First-principles data

| crystal | space group | case | method | remark | result |
|---|---|---|---|---|---|
| amorphous In-Zn oxide (In:Zn = 1:3) | - | O atom (bonded to 1 In and 3 Zn; 2.91 Å from the defect) at an O vacancy holding two H (charge 0; as two H on metals; the missing O was bonded to 2 In and 2 Zn; nearest metals Zn at 1.9 Å, Zn at 2.3 Å, In at 2.4 Å, In at 2.6 Å and Zn at 2.7 Å) | LAK on r2SCAN geometries | such values missed their lab check; a learned potential made the glass; includes a lasting rearrangement of the glass; the sign means little, as η is near 1 | ¹⁷O C_Q 1.90 MHz |
| ZrO2 (polar orthorhombic Pca2₁) doped with Al on 6.25% of the cation sublattice and charge-balanced by vacancies on 1.56% of O sites | - | (111)-oriented film at -1% epitaxial strain, biaxial, one Zr30Al2O63 special quasirandom structure, uniform switching in which polar layers become spacers and vice versa | r2SCAN+rVV10 | the polar phase is strongly distorted | mean anion shift relative to the cation sublattice 0.410 Å; path-averaged dynamical charge of the anion -1.97 e |
| 5-layer stack of InSe in AbbA BccB CaaC AbbA BccB stacking | - | bottom-up stacking notation, uppercase anions | optB86b-vdW | not checked against measurements | lattice constant (fixed at the monolayer value) 4.022 Å; binding energy per interface between layers 18.84 meV Å⁻²; change in electrostatic potential from the bottom vacuum to the top vacuum -25.7 mV; perpendicular 2D polarization P⊥ (positive from bottom to top) -0.228 pC/m |
| single Cu adatom at a close-packed step of Ag(100) | - | - | transition-state theory on RPBE with r2SCAN+rVV10's prefactor | the same calculation in r2SCAN+rVV10 missed its lab check on barriers | step-down hop rate per path at 25 °C 260 s⁻¹; step-down hop rate per path at 100 °C 29000 s⁻¹; step-down hop rate per path at 250 °C 6.1e+06 s⁻¹; step-down hop rate per path at 400 °C 1.2e+08 s⁻¹ |
| Ga2Cd2Sr | I4/mmm, no. 139 | relaxed using the r2SCAN functional | PBEsol | - | Fermi velocity averaged over the Fermi surface 9.39 ×10⁵ m/s |
| cyclo[C(CCH)CHCH(O)CHCH]_ads → cyclo[C(CC)CHCH(O)CHCH]_ads + H_ads at the ruthenium (10-11) surface | - | - | harmonic transition-state theory on RPBE//rev-vdW-DF2 | - | log₁₀ of the forward rate constant kf (s⁻¹) at 200 °C 5.5; log₁₀ of the forward rate constant kf (s⁻¹) at 300 °C 6.8; log₁₀ of the forward rate constant kf (s⁻¹) at 400 °C 7.8; log10 of the site-normalized backward rate constant in s⁻¹ at unit coverages, 300 °C 5.8 |
| Pd3CaO4 | Pm-3n, no. 223 | relaxed using the r2SCAN functional | r2SCAN + Boltzmann transport with a constant relaxation time | this method missed its lab check on Hall coefficients for a constant mean free path; it has a gap, or nearly one, in some functional, so may be no metal | normal Hall coefficient at 295 K (low field, negative for n-type conduction) 31.2 ×10⁻¹⁰ m³/C |
| wz-BeO with a cation-site Zn concentration of 33.3% | - | cell and ions relaxed to zero stress, single Be32Zn16O48 SQS cell | r2SCAN | not checked against measurements | clamped static relative permittivity perpendicular to the c axis 8.15; ε33^S (static) 9.02; ordinary component of the high-frequency dielectric tensor, E ⊥ c 3.33; εzz^∞ (z ∥ c) 3.40 |
| clean C54-TiSi2(001) | - | reaction BuPO3H2 → O2P(OH)Bu* + H* (by O-H scission; BuPO3H2 = butylphosphonic acid), A = 1.57 nm², P = 10 Pa | transition-state theory on optB88-vdW//r2SCAN+rVV10 | r2SCAN+rVV10 missed its lab check on sticking probabilities; assumes that the H is carried off; other bonds change too; the slab has a lower form | log10 of the net rate per site in s⁻¹ at 150 °C, ignoring competing reactions 4.3; log10 of the net rate per site in s⁻¹ at 250 °C, ignoring competing reactions 4.3; log10 of the net rate per site in s⁻¹ at 350 °C, ignoring competing reactions 4.3; log10 of the net rate per site in s⁻¹ at 450 °C, ignoring competing reactions 4.2 |
| bare Mo(110) versus amorphous Si2N2O with 1.7 NH2, 3.4 OH and 3.4 NH per nm² | - | initial uptake of MoOCl4 with no inhibitor, precursor at 10 Pa | transition-state theory on optB88-vdW//r2SCAN+rVV10 (no better than guessing on published processes) | r2SCAN+rVV10 missed its lab check on sticking probabilities; first steps on ideal surfaces, not a film's selectivity; one patch of a glass that a learned potential made; the slab has a lower form; this approach missed its lab check on selectivity; uptake on Mo(110) may be too high | log10 of the uptake rate ratio of Mo(110) to Si2N2O at 250 °C 0.0; log10 of the uptake rate ratio of Mo(110) to Si2N2O at 400 °C 0.2; log10 of the uptake rate ratio of Mo(110) to Si2N2O at 550 °C 0.8 |
| SiO2 on Si0.75Ge0.25(001) pseudomorphic to Si | - | Si atom (bonded to 1 H at 1.51 Å and 4 O at 1.71 to 1.74 Å; bonded to the added H; 3.2 Å into the amorphous SiO2 from the interface) at interstitial H (charge -1; 4.3 Å into the amorphous SiO2 from the interface) in a stack | r2SCAN ΔSCF on HSE06 geometries | atoms' shifts narrowly missed their lab check; one small model of the interface; the alloy is an ordered stand-in; the frozen core made Si's shifts 12% too large in test molecules; includes this model's interface dipole | Si 2p binding energy minus its average over interior sites of the Si0.75Ge0.25 without the defect 2.34 eV |
| GaInZnO4 | R3m, no. 160 | Si at the In position (Si_In), at the chemical-potential limit giving the lowest formation energy, Δμ(Si) = -3.15 eV, Δμ(In) = -0.02 eV (elemental references) | r2SCAN with HSE06 band edges + a hydrogenic model with r2SCAN's band mass | not checked against measurements | ΔEf(q = 0) with the Fermi energy at the VBM 2.13 eV |
| gaseous 1-dimethylamino-2-methyl-2-propanol (Hdmamp) | - | C atom (bonded to 3 H and N; one of 2 alike), free molecule | PBEsol ΔSCF on r2SCAN+rVV10 geometries | - | C 1s BE (vs. E_vac, one-point calibration to experiment) 291.38 eV; EB(C 1s) − EB(C 1s of C bonded to 4 H in gas-phase CH4) 0.54 eV |
| gaseous [SnI2]2 | - | - | PBE0-D3(BJ) | - | total dipole moment 2.22 D; energy of the highest occupied molecular orbital -6.98 eV; calculated HOMO/LUMO gap, ΔEH-L 4.56 eV; ZPE 7.0 kJ/mol; S⦵(298 K) 501 J/(mol K); harmonic vibrational frequency of the most intense IR band 184 cm⁻¹ |
| gaseous Cu(NH3)⁺ | - | cation of: amminecopper | ωB97M-V//ωB97X-D3(BJ) | - | ground-state spin multiplicity (2S + 1) 1 |
| β-ZrF4 (100) facet | - | reaction Zr(hfac)2* + F* + Hhfac(g) → Zr(hfac)3* + HF(g) at a top Zr atom (originally bonded to 6 F), 1.54 nm² slab cell | ωB97M-V//r2SCAN+rVV10 | not checked against measurements; a state may be metastable; crowded by its periodic images | reaction energy of the ligand's uptake 0.17 eV |